First-principles data

wurtzite gallium nitride, interstitial Ir (Ir_i), q = +3 by r2SCAN (remark: such values missed their lab check) => nitrogen 1s initial-state chemical shift in binding energy, referenced to the perfect lattice and averaged over the 3 atoms in the lower-valued of 2 distinct sets lying 2.2 Å from the centre of the defect 1.96 eV, average initial-state N 1s core-level shift (CLS, binding-energy scale) from pristine bulk for 3 atoms in the shell 2.2 Å from the defect center, higher in value of the shell's 2 environments 2.10 eV
wurtzite aluminum nitride, Ga–Ti complex (Ga_Al–Ti_Al), q = +1 by r2SCAN (remark: such values missed their lab check) => initial-state shift in N 1s core-electron binding energy (ΔCEBE) from its perfect-crystal value, for a single atom 1.2 Å from the defect center 1.27 eV, initial-state shift in N 1s core-electron binding energy (ΔCEBE) from its perfect-crystal value, for a single atom 2.1 Å from the defect center 1.03 eV, initial-state N 1s core-level shift (CLS) in binding energy vs. pristine bulk, mean over 2 atoms 2.5 Å from the defect centre 0.67 eV, initial-state N 1s core-level shift (CLS) in binding energy vs. pristine bulk, mean over 2 atoms 3.0 Å from the defect centre 1.02 eV, initial-state shift in N 1s core-electron binding energy (ΔCEBE) from its perfect-crystal value, for a single atom 3.3 Å from the defect center 0.64 eV, initial-state shift in N 1s core-electron binding energy (ΔCEBE) from its perfect-crystal value, for a single atom 4.4 Å from the defect center 0.64 eV